DFT results

At the WC level, TaZn$_7$ (space group Fm$\bar{3}$m) shows a N(E) within ~0.2 eV of E$_F$ of 0.292 states/eV per atom.
At the PBEsol+D3(BJ) level, In$_2$Al$_2$PAs$_3$ (space group Cmm2) shows a calculated direct gap E$_g$,dir of 1.020 eV.
At the v2-sregTM level, CrV2CN2 (space group I4/mmm) (remark: not the ground state) shows a N(E) within ~0.2 eV of E$_F$ of 0.588 states/eV per atom, a spin polarisation of the electronic states near the Fermi level of -35.43 % and a highest spin moment of any atom of 1.791 μ_B.
At the r²SCAN-L level, Mo3B4 (space group Immm) (on the lattice of Cr3B4) shows a N(E) within ~0.2 eV of E$_F$ of 0.339 states/eV per atom.